Al-on-Mo substitution at the tetragonal-MoSi$_2$(110)/Ti(0001) coincidence interface, 0.71 nm² of interface per solute atom, supercell with 4:9 surface cells, rotation angle 0.1°, in-plane strains in Ti of 2.8% and 2.5% by r2SCAN (remark: not checked against measurements; an idealized interface, with no sites tried inside the Ti; the conductor would break within itself first) -> free surface segregation energy, bulk MoSi$_2$ substitutional site → MoSi$_2$ fracture surface (negative when surface-bound) -3.17 eV